DFT results

Compound; Symmetry; Case; Method; Remark; Integrated p spin density inside the atomic PAW sphere [electrons]
monoclinic HfO2; P2_1/c, no. 14; La incorporated on the Hf sublattice next to S incorporated on the O sublattice (La_{Hf}–S_{O}), charge 0, spin 1/2, on the O site with 3 Hf at a mean 2.08 Å, about C1 symmetry, nucleus: O with 3 Hf at 2.09 to 2.23 Å and 1 La at 2.42 Å, 3.01 Å from the atom with the most spin; HSE; this charge is never the stable one; 0.018
AlN; -; Mg incorporated on the Al sublattice next to Mg incorporated on the Al sublattice (Mg_{Al}–Mg_{Al}), charge -1, spin 1/2, about Cs symmetry, nucleus: N with 3 Al at 1.85 to 1.87 Å and 1 Mg at 2.06 Å, 3.12 Å from the atom with the most spin; HSE; -; 0.057
ZnO; -; Pd incorporated on the Zn sublattice (Pd_{Zn}), charge +2, spin 1, about C3v symmetry, nucleus: O with 1 Pd at 2.00 Å and 3 Zn at 2.01 to 2.06 Å, 2.0 Å from the atom with the most spin, mean of 3 alike; HSE; -; 0.273
C-type Y2O3; -; N incorporated on the O sublattice next to N incorporated on the O sublattice (N_{O}–N_{O}), charge +3, spin 1/2, about C1 symmetry, nucleus: N with 1 N at 1.18 Å and 3 Y at 2.42 to 2.78 Å, part of the defect, 1.18 Å from the atom with the most spin; HSE; -; 0.264
HfSiO4; I4_1/amd, no. 141; Al incorporated on the Si sublattice next to an interstitial H atom (Al_{Si}–H_{i}), charge +1, spin 1/2, about C1 symmetry, nucleus: O with 1 Al at 1.81 Å and 2 Hf at 2.20 to 2.33 Å, with the most spin; HSE; -; 0.667